Simulation summary

r²SCAN+SOC predicts that InZnY$_2$ (P4/mmm, #123) has a cell volume per atom of 24.5 Å^3/atom.

BEEF-vdW predicts that Zn3CdHg2O6 (Cm) has a cell volume per atom of 13.9 Å^3/atom.

MACE-MPA-0 (machine-learned potential) predicts that Hf$_4$CN (Cmmm, #65) has a cell volume per atom of 16.0 Å^3/atom.

r²SCAN predicts that ScNi2P2 (I4/mmm) has a cell volume per atom of 12.9 Å^3/atom.

r²SCAN gives CsTeSe$_3$ (P2$_1$/c, #14) a cell volume per atom of 35.4 Å^3/atom.

PET-MAD-S 1.6 (machine-learned potential) gives SrPb2SnTe4 (P4/mmm) a cell volume per atom of 35.0 Å^3/atom.

PBEsol gives Zn$_5$AgSc$_4$ (P4/mmm, #123) a cell volume per atom of 17.4 Å^3/atom.

r²SCAN predicts that CuTeSe (P213) has a cell volume per atom of 21.8 Å^3/atom.

r²SCAN predicts that CuRhTi (Cmcm, #63) has a cell volume per atom of 14.2 Å^3/atom.

HSE06 gives AlSiP (Cm, #8) a cell volume per atom of 20.5 Å^3/atom.

PET-OMAD-S (machine-learned potential) gives ZnAu$_4$Mg$_3$ (P4/mmm, #123) a cell volume per atom of 16.7 Å^3/atom.

SevenNet-l3i5 (machine-learned potential) predicts that Pu$_2$SOF$_2$ (P$\bar{4}$m2, #115) has a cell volume per atom of 16.7 Å^3/atom.

r²SCAN gives NaZnAsO4 (I-4) a cell volume per atom of 14.3 Å^3/atom.

r²SCAN+D3(BJ) predicts that Pt$_3$Zr$_2$Se$_{10}$ (C2/m, #12) has a cell volume per atom of 23.3 Å^3/atom.

r²SCAN predicts that InZnPtZr (F$\bar{4}$3m, #216) has a cell volume per atom of 17.9 Å^3/atom.

r²SCAN predicts that HfTlS$_2$Cl (P2$_1$/m, #11) has a cell volume per atom of 26.6 Å^3/atom.